Computed values

## Ga on Hf's site near the interface of amorphous HfO2 on amorphous InGaZnO4, 2.0 Å into the amorphous HfO2 from interface 2, at a site bonded to 6 O
HISS results
remark: one site in one model; shallow levels aren't counted
stable charge state at the a-InGaZnO4 VBM: 1 e
stable charge state with the Fermi level at the conduction band minimum of a-InGaZnO4: -1 e

## O vacancy with 2 N in place of 2 O beside it near the interface of amorphous SiO2 on amorphous InGaZnO4, 2.2 Å into the amorphous InGaZnO4 from interface 1
HISS results
remark: one site in one model; shallow levels aren't counted
stable charge state at the a-InGaZnO4 VBM: 2 e
stable charge state with the Fermi level at the conduction band minimum of a-InGaZnO4: 0.00 e